{"formula": "CoNi2RuCu3", "sg": "Imm2", "xc": "r²SCAN", "mean Ru–neighbor distance (12 nearest neighbors) [Å]": 2.589}